Computed values

cubic TiCo2Ge (Fm-3m) by MACE-MPA-0 (machine-learned potential) (remark: without LO-TO splitting) => ω_max(Γ) 246 1/cm
cubic Au3Cu (Pm-3m), biaxial ε_∥ = -1%, (110) plane by EAM (force field) (remark: without LO-TO splitting) => ω_max(Γ) 178 1/cm